DFT results

Al12Ni7Na10O36 (C2/m, #12) | r²SCAN | bulk modulus K 125 GPa
Zn2GaO6N (Cm, #8) | r2SCAN+rVV10 | average volume per atom 11.8 Å³/atom
NaBH4 (P42/nmc) | r²SCAN | shear elastic modulus 12 GPa | elastic modulus 31 GPa
Fe2O5P (Pnma, #62) | r2SCAN+U | magnetization M 0.00 μB per atom
Mg5P2Te2 (R-3m, #166) | r2SCAN+rVV10 | average volume per atom 22.2 Å³/atom
V8La4Ba3KO24 (P4/mmm, #123) | r²SCAN | average volume per atom 11.8 Å³/atom
Y3WN5 (P63mc) | r²SCAN | average volume per atom 15.5 Å³/atom
Pd2Co3V (C2/m, #12), (001) face | r²SCAN | work function 4.57 eV